## amorphous InGaZnO4 with 6.9 OH per nm², surface Zn atom (bonded to 3 O, and to N of the adsorbate; 1.0 Å below the adsorbate-free surface's top heavy atom) beside intact adsorbed SiMe2(NMe2)2, coverage 0.86 per nm²
r2SCAN ΔSCF on r2SCAN+rVV10 geometries results
remark: its lab check passed, but had no case like this; one small patch, and a learned potential made the glass; the surface is metastable, as it has a lower form; a bond of the surface opens
core-level Zn 2p3/2 binding-energy shift (relative to the substrate's own line): -0.03 eV
initial-state part of the Zn 2p3/2 shift (relative to the substrate's own line): -0.13 eV
final-state (screening) part of the Zn 2p3/2 shift (relative to the substrate's own line): 0.10 eV

## cubic GaAs, Cl-on-As substitution, neutral, Cl relaxed off the site
HSE06 (partly with r2SCAN force constants) + T-matrix and Boltzmann transport results
remark: the same calculation in r2SCAN missed its lab check; rough, as an atom is too loosely held to be harmonic
lattice thermal conductivity at 300 K (1e17 defects/cm³): 45.8 W/(m K)
lattice thermal conductivity at 300 K (1e18 defects/cm³): 43.2 W/(m K)
lattice thermal conductivity at 300 K (1e19 defects/cm³): 31.9 W/(m K)
lattice thermal conductivity at 300 K (1e20 defects/cm³): 13.3 W/(m K)
lattice thermal conductivity at 300 K (1e21 defects/cm³): 3.88 W/(m K)

## reaction Ga(CH3)3(g) + SiHCl3(g) → Ga(SiCl3)(CH3)2(g) + CH4(g)
CCSD(T)//ωB97X-D3(BJ) results
remark: not checked against measurements
reaction enthalpy at 298 K: -33.0 kJ/mol

## Ta-site Ge in amorphous TaN, mean over sites
RPBE on r2SCAN geometries results
remark: not checked against measurements; a learned potential made the glass; some hops don't start from their lowest state; some hops end in hardly any well; the glass settled further at some sites; some hops differ from the host atom's; sites were chosen for an easy hop of the host's atom
activation energy of the vacancy hop relative to Ta's own (barrier difference less binding): -1.21 eV

## Cu_5 adsorbed on Si(100)-(2×1) with every dimer terminated as OH–Si–Si–H and all OH ends on the same side of the row, lowest flat-lying form
r2SCAN+rVV10 results
remark: an atom lies within the surface; the flat form isn't level
shortest Cu-Cu distance within the cluster: 2.32 Å
shortest distance to a surface H atom: 1.70 Å
net Bader charge on the cluster: -0.22 e
net Hirshfeld spin moment on the cluster: 0.3 μB
adhesion energy against the free cluster frozen in this shape (positive if bound): 6.02 eV

## the aqueous reaction HF + Ge(OH)4 → H2O + GeF(OH)3, undissociated molecules at 1 mol/L in pure water, no explicit solvent
LC-ωPBE-D3(BJ)/SMD//B3LYP-D4 results
remark: checked against only a few measurements; the continuum hydrates HF too weakly
Gibbs energy of reaction at 25 °C: -21.7 kJ/mol

## hydroxylated m-HfO2(-111) surface (OH coverage: 2.3 nm⁻² terminal, 2.3 nm⁻² bridging), band of the symmetric C-H stretch of CH3 bonded to Si (the lower in wavenumber of 2 such; one mode per cell) at the reacting site after the step O-H* + SiMe2(NMe2)2 → O-SiMe2(NMe2)* + HNMe2, 1.3 nm² cell
DFT (PBEsol) results
remark: such values missed their lab check in r2SCAN+rVV10; the product may have lower forms
harmonic wavenumber: 2892 cm-1

## substitutional Ta on the Al site at the Σ5 (210)[001] symmetric tilt grain boundary in L1₂-ordered Al3Sc, one solute atom per 1.12 nm²
r2SCAN meta-GGA results
remark: not checked against measurements
Rice-Wang change in the work of separation per solute atom (negative if embrittling) (solute at its most stable site on either fracture surface): 0.29 eV
change in the work of separation per area (solute at its most stable site on either fracture surface): 0.04 J/m²
free-surface segregation energy from a substitutional site in bulk Al3Sc (negative if bound) (solute at its most stable site on either fracture surface): -0.46 eV

## amorphous In-Ga-Zn oxide (In:Ga:Zn = 3:1:1), 98 O atoms, defect-free, quenched sample 3
r2SCAN meta-GGA results
remark: not checked against measurements; a learned potential made the glass
mean initial-state O 1s binding-energy shift (of the 14 bonded to 4 In, relative to the mean of all): -0.05 eV
mean initial-state O 1s binding-energy shift (of the 5 bonded to 1 In and 2 Ga, relative to the mean of all): 0.08 eV
mean initial-state O 1s binding-energy shift (of the 6 bonded to 1 In, 1 Ga and 1 Zn, relative to the mean of all): -0.09 eV
mean initial-state O 1s binding-energy shift (of the 3 bonded to 1 In and 2 Zn, relative to the mean of all): -0.30 eV

## PH3⁺ + Mo(CO)4 + 2e⁻ fragmentation channel of gas-phase Mo(CO)4(PH3) under electron impact
r2SCAN-D4//ωB97X-D3(BJ) results
remark: not checked against measurements
thermochemical threshold energy at 0 K: 11.00 eV

## 4H-SiC (P63mc), Cl on C's site, 4H polytype, charge 0, spin 1/2, on the hexagonal site of C, about Cs symmetry, nucleus: Cl with 3 Si at 2.20 to 2.51 Å, part of the defect, 2.51 Å from the atom with the most spin
DD-PBE0 on HSE06 geometries results
remark: the isotropic part lacks core polarization
isotropic ³⁵Cl hyperfine coupling a: 41.9 MHz
axial ³⁵Cl hyperfine coupling b (A∥ = a + 2b): 2.19 MHz

## indium arsenide InAs (F-43m), Zr_In at the (111) intrinsic stacking fault, charge +1
HSE06 on r2SCAN geometries (VASP) results
remark: not checked against measurements; uncertain by about 0.005 eV from the potential step across the fault
segregation energy (on the site nearest the fault plane, negative if bound, from the side of the polar fault on which the guest's energy is lower): -0.087 eV

## clean (-111) face of ZrO2 in the monoclinic phase, adsorbed product of the step MoO2Cl2 → MoO2Cl* + Cl*, coverage 0.75 per nm²
r2SCAN on r2SCAN+rVV10 geometries results
remark: the product may have lower forms
shift of the vacuum level by the adsorbate (relative to the adsorbate-free surface): 0.36 eV

## gas-phase reaction Hf(CH3)2Cp2 + SiCl(OSiH3)3 → Hf(CH3)Cp2Cl + Si(CH3)(OSiH3)3, second reactant: a molecular model of a chloride; surface modeled: silica
r2SCAN-D4//ωB97X-D3(BJ) results
remark: not checked against measurements
reaction enthalpy at 298 K: -114.8 kJ/mol

## tBuOH adsorbed on bare W(110), coverage 0.88 per nm², intact
rev-vdW-DF2 results
remark: the same calculation in r2SCAN+rVV10 missed its lab check
adsorption energy (negative if bound): -1.02 eV

## aniline adsorbed on bare θ-TaN(0001), ending in Ta, coverage 1.12 per nm², intact
rev-vdW-DF2 results
remark: the surface is metastable, as it has a lower form
shortest bond from adsorbate C to surface Ta: 2.12 Å

## dried amorphous SiO2 substrate with exposed, strained silicon sites and 1.4 × 10¹⁴ free OH groups per cm², surface Si atom (bonded to 4 O, and to O of the adsorbate; 1.5 Å below the adsorbate-free surface's top heavy atom) beside intact adsorbed SiMe3(OEt), coverage 0.69 per nm²
HSE06 ΔSCF on r2SCAN+rVV10 geometries results
remark: its lab check passed, but had no case like this; one small patch, and a learned potential made the glass; the surface is metastable, as it has a lower form
core-level Si 2p3/2 binding energy (from the vacuum level of the adsorbate-free surface, calibrated to one measured line): 109.40 eV
core-level Si 2p3/2 binding-energy shift (relative to the substrate's own line): 0.55 eV

## rearranged F-containing amorphous Al2O3 after adsorption of 0.9 HF/nm², 1.11 nm² cell
r2SCAN+rVV10 results
remark: a rebuilt layer, which a real surface needn't reach; one patch of a glass that a learned potential made
shift of the vacuum level from the unmodified surface (against the potential deep in the slab): 0.04 eV

## reaction RhCl(PF3)2(g) + SiH4(g) → Rh(SiH3)(PF3)2(g) + HCl(g)
ωB97X-D3(BJ) results
activation entropy at 298 K and 1 bar (from separated reactants, singlet path): -143.1 J/(mol K)
zero-point contribution to the activation enthalpy (from separated reactants, singlet path): -3.2 kJ/mol

## one H2O molecule on free-standing monolayer 1H-WS2 with two S vacancies, one in each face and as close as they can be
RPBE-D3(0) on r2SCAN+rVV10 geometries results
remark: r2SCAN+rVV10 missed its lab check on the few such cases measured; one such state, which may not be the lowest
energy relative to the free gas (dissociated and chemisorbed): -0.86 eV

## Ge-doped GaAs (F-43m, 6.9×10²⁰ cm⁻³, 3.12% of As sites substituted), periodic array of neutral dopants, at the undoped r2SCAN lattice, no spin-orbit coupling
r2SCAN meta-GGA results
remark: the same calculation in HSE06 missed its lab check
calculated change in the band gap (undoped host with as many holes in jellium): 0.006 eV
rise of the absorption edge (undoped host with as many holes in jellium): 0.422 eV
optical effective mass (undoped host with as many holes in jellium): 0.411 m_e
unscreened plasma energy (undoped host with as many holes in jellium): 1.52 eV

## bare Mo(110), reaction MoCl5 → MoCl4* + Cl* at a full inhibitor layer of benzotriazole (bound by benzotriazole → C6H5N3*; 2.0 per nm²), less one molecule per cell,, 1.54 nm² cell, gas at 10 Pa
transition-state theory on r2SCAN+rVV10 results
remark: not checked against measurements; an upper limit; other bonds change too; with estimated vibrations
log10 of the net rate per site in s⁻¹, ignoring competing reactions (250 °C): 4.1
log10 of the net rate per site in s⁻¹, ignoring competing reactions (400 °C): 4.1
log10 of the net rate per site in s⁻¹, ignoring competing reactions (550 °C): 4.0

## the reaction CHCHCH(O)CHCCC* + O* → CCHCH(O)CHCCC* + OH* on Ru(10-11)
rev-vdW-DF2 results
remark: a much lower path may exist
C-H distance in the transition state (breaking bond): 1.30 Å
H-O distance in the transition state (forming bond): 1.30 Å
magnitude of the transition state's imaginary frequency (rigid slab): 1311 cm-1
net Bader charge on the adsorbate in the transition state: -2.36 e
zero-point correction to the forward barrier: -0.09 eV

## the reaction AlBrI* → AlBr* + I* on Al-terminated Al3Ti(110)
harmonic transition-state theory on rev-vdW-DF2 results
remark: this method missed its lab check on barriers
log10 of the forward rate constant in s⁻¹ (200 °C): 10.0
log10 of the forward rate constant in s⁻¹ (300 °C): 10.5
log10 of the forward rate constant in s⁻¹ (400 °C): 10.8
log10 of the backward rate constant in s⁻¹ (300 °C, per site at unit coverages): 12.7